splitting of adsorbed cyclo[C(CH<sub>2</sub>CH<sub>3</sub>)(SiI<sub>3</sub>)CHCHCHCH] into surface-bound ethylcyclopentadienyl and SiI<sub>3</sub> on the nickel-terminated (100) face of δ-phase Ni<sub>2</sub>Si (lattice constants b < a < c); rev-vdW-DF2 (remark: this method missed its lab check; the path may rise further; only an estimate, as no saddle converged; further bonds break past the saddle); forward activation barrier from the adsorbed reactant: 0.25 eV; transition-state level on the energy profile, with the gas-phase reactant as zero: -1.82 eV
amorphous HfO2 with 6.7 OH per nm², reaction MoCl5 → MoCl4* + Cl* at a full inhibitor layer of aniline (bound by aniline + OH* → C6H6N* + H2O; 4.2 per nm²), 1.19 nm² cell; rev-vdW-DF2//r2SCAN+rVV10 (remark: not checked against measurements; a surface atom is drawn up, over an unknown barrier; one patch of a glass that a learned potential made); reaction energy from the separated reactants to the adsorbed products: 0.30 eV